Calculated properties

r2SCAN ΔSCF on r2SCAN+rVV10 geometries run on amorphous HfO2 with 6.7 OH per nm², surface Hf atom (bonded to 6 O, and to O of the adsorbate; 3.3 Å below the adsorbate-free surface's top heavy atom) beside intact adsorbed CF3COOH, coverage 0.84 per nm² (remark: its lab check passed, but had no case like this; one small patch, and a learned potential made the glass; at best metastable, as a reacted form is lower; a bond of the surface opens; less sure for a transition metal in a compound) finished: XPS chemical shift of Hf 4f7/2 from the substrate component = 0.17 eV, Hf 4f7/2 XPS shift due to initial-state effects, measured from the substrate's own peak = 0.08 eV, relaxation contribution to the Hf 4f7/2 chemical shift with respect to the substrate peak = 0.09 eV